Ti3Te (space group Pm-3n), neutral boron interstitial, 32-atom cell, Ti-rich; DFT (LDA) (remark: doubtful: it includes the strain energy of another functional's geometry); defect formation energy 1.4 eV
Fe4Pt4Ni5 (space group P-1), neutral Pt-on-Fe antisite, 26-atom cell, from the pure elements; DFT (r2SCAN); defect formation energy 0.4 eV
Zr2PtSi2 (space group Immm), neutral platinum on the silicon site, 35-atom cell, from the pure elements; WC (remark: doubtful: it includes the strain energy of another functional's geometry); defect formation energy 0.6 eV
ordered InAs0.2Sb0.8 (space group Cm), neutral indium monovacancy (site 2 of 5), 30-atom cell, from the pure elements; SevenNet-l3i5 (machine-learned potential); defect formation energy 1.0 eV
CaScS2 (space group R-3m), neutral N interstitial, 28-atom cell, from the pure elements; DFT (r2SCAN); defect formation energy 0.8 eV
Ga2Al2AsSb3 (space group Cm), neutral Sb vacancy (site 5 of 6), 48-atom cell, from the pure elements; DFT-PBEsol (remark: doubtful: it relaxed to a cell whose proportions differ from the given one's by over 8%); defect formation energy 2.6 eV
ScGaO3 (space group R3), neutral gallium on the scandium site (site 1 of 2), 40-atom cell, from the pure elements; r2SCAN+rVV10; defect formation energy 4.1 eV
AuAg12In2Sn (space group P4mm), neutral silver monovacancy (site 8 of 8), 32-atom cell, from the pure elements; PET-OMAD-S (machine-learned potential); defect formation energy 0.6 eV
TaPtSe2Te2 (space group P-3m1), neutral selenium on the platinum site, 24-atom cell, from the pure elements; DFT (LDA) (remark: doubtful: it includes the strain energy of another functional's geometry); defect formation energy 1.5 eV
Ba2Pt6GaGe (space group R-3m), neutral platinum monovacancy, 30-atom cell, from the pure elements; hybrid DFT (HSE06) (remark: doubtful: it includes the strain energy of another functional's geometry); defect formation energy 1.2 eV
Ra2CdBi2 (space group Ibam), neutral native cadmium interstitial, 30-atom cell, from the pure elements; vdW-DF-cx (remark: doubtful: it includes the strain energy of another functional's geometry); defect formation energy 0.5 eV
Ni2CuAl3 (space group P21/m), neutral copper on the nickel site (site 2 of 2), 24-atom cell, from the pure elements; AM05 (remark: doubtful: it includes the strain energy of another functional's geometry); defect formation energy 0.9 eV
CrAg3S4 (space group I-42m), neutral silver monovacancy (site 1 of 2), 32-atom cell, from the pure elements; DFT (r2SCAN); defect formation energy 0.9 eV
Ca3MgIn12 (space group P4/mmm), neutral In vacancy (site 5 of 5), 32-atom cell, from the pure elements; DFT-PBEsol; defect formation energy 0.7 eV
Sr4PbO5 (space group I4), neutral copper interstitial, 30-atom cell, from the pure elements; hybrid DFT (HSE06); defect formation energy 4.0 eV
MnAu14Ge (space group Amm2), neutral native gold interstitial, 32-atom cell, from the pure elements; PET-OMat-S (machine-learned potential); defect formation energy 1.6 eV
In2CuAu3Sn3 (space group P3m1), neutral indium monovacancy (4-fold site), 36-atom cell, from the pure elements; DFT (r2SCAN); defect formation energy 0.8 eV
Hf2Pd9Bi (space group P4/mmm), neutral carbon interstitial, 24-atom cell, from the pure elements; DFT-PBEsol; defect formation energy 2.9 eV
Hf6NiTe2 (space group P31m), neutral hafnium monovacancy (11-fold site), 27-atom cell, from the pure elements; r2SCAN+rVV10 (remark: doubtful: it includes the strain energy of another functional's geometry); defect formation energy 1.6 eV
CaLaCuSe2Te (space group Cmcm), neutral Cu-on-Te antisite, 36-atom cell, from the pure elements; PET-MAD-S 1.6 (machine-learned potential); defect formation energy 3.7 eV
AgCuHgGeSe4 (space group I-4), neutral silver on the germanium site, 32-atom cell, from the pure elements; DFT (r2SCAN); defect formation energy 1.7 eV
Pd15AuIn4 (space group P4/mmm), neutral Pd vacancy (site 5 of 6), 40-atom cell, from the pure elements; r2SCAN-L (remark: doubtful: it includes the strain energy of another functional's geometry); defect formation energy 0.8 eV
LaAg2Zn (space group R-3m), neutral zinc on the lanthanum site, 32-atom cell, from the pure elements; PET-OMAD-S (machine-learned potential); defect formation energy 1.7 eV
Zr2AgAl2 (space group P4/mbm), neutral silver on the zirconium site, 40-atom cell, from the pure elements; DFT-PBEsol; defect formation energy 1.6 eV